Computed values

## BaGeN2 [P4/nmm, #129]
HISS results
remark: without LO-TO splitting
maximum zone-center phonon frequency (no LO-TO splitting): 773 cm^-1

## MnGa2Al6 [P-62m, #189]
DFT-r2SCAN results
remark: without LO-TO splitting
maximum zone-center phonon frequency (no LO-TO splitting): 336 cm^-1

## LaAg2Al3 [P6/mmm, #191]
DFT-HSE06 results
remark: without LO-TO splitting
maximum zone-center phonon frequency (no LO-TO splitting): 367 cm^-1

## CuAl2-type In2Cu, +3% shear strain between [001] and [100]
DFT-PBEsol results
remark: without LO-TO splitting
maximum zone-center phonon frequency (no LO-TO splitting): 173 cm^-1

## In5Ga2P5As2 [R3m], -0.75% biaxial strain in the (0001) plane
DFT-HSE06 results
remark: without LO-TO splitting
maximum zone-center phonon frequency (no LO-TO splitting): 374 cm^-1

## CaLuNO [Pmma]
SevenNet-l3i5 (machine-learned potential) results
remark: without LO-TO splitting
maximum zone-center phonon frequency (no LO-TO splitting): 561 cm^-1

## La2PdCuGe2 [P-6m2], +2.4% uniaxial strain along [1-100], other dimensions held
DFT-HSE06 results
remark: without LO-TO splitting
maximum zone-center phonon frequency (no LO-TO splitting): 206 cm^-1

## Si7C [I-42m, #121], at 5 GPa
DFT-r2SCAN results
remark: without LO-TO splitting
maximum zone-center phonon frequency (no LO-TO splitting): 732 cm^-1

## YNi2Si2 [I4/mmm, #139], +2% biaxial strain in the (110) plane, other dimensions held
DFT-PBEsol results
remark: without LO-TO splitting
maximum zone-center phonon frequency (no LO-TO splitting): 358 cm^-1

## α-ThSi2-type lanthanum digermanide
DFT-PBEsol results
remark: without LO-TO splitting
maximum zone-center phonon frequency (no LO-TO splitting): 219 cm^-1

## NaCa2TaO5 [Immm, #71]
MACE-MPA-0 (machine-learned potential) results
remark: without LO-TO splitting
maximum zone-center phonon frequency (no LO-TO splitting): 722 cm^-1

## Pb2CrO4 [I4/mmm, #139]
DFT-r2SCAN results
remark: without LO-TO splitting
maximum zone-center phonon frequency (no LO-TO splitting): 526 cm^-1